Crystal; System; Theory; Remark; Result
adsorbed atomic fluorine on (0001)-oriented Ru bearing a complete hydrogen adlayer in fcc hollows; coverage of 0.99 × 10¹⁴ cm⁻²; rev-vdW-DF2; at best metastable, as a reacted form is lower in r2SCAN+rVV10; min. d(F–Ru), adsorbate F to surface Ru 2.01 Å
HF adsorbed on bare RuO2(110); coverage 0.85 per nm², reacted: split into F (on Ru) and H (on O), 1 F-H bond opened; r²SCAN+rVV10; "the slab's magnetism is unchecked; the slab's magnetism is probably much exaggerated"; "min. d(F–Ru), adsorbate F to surface Ru 1.91 Å; min. d(H–O), adsorbate H to surface O 0.97 Å; shortest O-H···F hydrogen bond length, from surface H to acceptor F 2.05 Å"